[LAK on r2SCAN geometries] reduced-density amorphous InGaZnO4 (ρ = 4.75 g cm⁻³), O atom (bonded to 1 Ga and 2 Zn at 1.81 to 1.92 Å), defect-free, quenched sample 8 (remark: such values missed their lab check; a learned potential made the glass): quadrupole coupling C_Q of ¹⁷O = 3.46 MHz
[r2SCAN with semicore states] amorphous 2:1:1 indium-gallium-zinc oxide, O atom (bonded to 1 In, 1 Ga and 1 Zn at 1.80 to 2.10 Å), defect-free, quenched sample 1 (remark: such values missed their lab check; a learned potential made the glass): quadrupole coupling C_Q of ¹⁷O = 4.45 MHz
[HSE06 on r2SCAN geometries] amorphous 1:3:2 indium-gallium-zinc oxide, O atom (bonded to 2 Ga and 1 Zn at 1.85 to 1.93 Å), defect-free, quenched sample 7 (remark: such values missed their lab check; a learned potential made the glass): quadrupole coupling C_Q of ¹⁷O = 5.61 MHz
[DFT-r2SCAN] a-Ga-Zn-O (cation ratio Ga:Zn = 5:1), O atom (bonded to 3 Ga; 3.24 Å from the defect) at an O vacancy holding one H (charge -1; as H on metal; the missing O was bonded to 3 Ga; nearest metals Ga at 1.5 Å, Ga at 1.7 Å, Ga at 2.1 Å, Ga at 3.2 Å and Ga at 3.4 Å) (remark: such values missed their lab check; a learned potential made the glass; metals trap two of the electrons, and in HSE06 such forms are almost never as stable as charge +1): quadrupole coupling C_Q of ¹⁷O = 4.18 MHz, field-gradient asymmetry η = 0.81
[HSE06 on r2SCAN geometries] amorphous 10:1:1 indium-gallium-zinc oxide, O atom (bonded to 4 In; 3.24 Å from the defect) at an O vacancy holding one H (charge -1; as H on metal; the missing O was bonded to 3 In; nearest metals In at 2.1 Å, In at 2.2 Å, In at 2.3 Å, In at 2.6 Å and In at 3.6 Å) (remark: such values missed their lab check; a learned potential made the glass; it may ionize in a larger cell; metals trap two of the electrons, and in HSE06 such forms are almost never as stable as charge +1): quadrupole coupling C_Q of ¹⁷O = -2.87 MHz
[HSE06 on r2SCAN geometries] a-In-Zn-O (cation ratio In:Zn = 1:1), O atom (bonded to 3 In; 2.67 Å from the defect) at interstitial H (charge +1; as a hydroxyl; nearest metals Zn at 2.4 Å, Zn at 2.6 Å, In at 2.6 Å, In at 2.8 Å and In at 3.0 Å) (remark: such values missed their lab check; a learned potential made the glass): quadrupole coupling C_Q of ¹⁷O = 5.41 MHz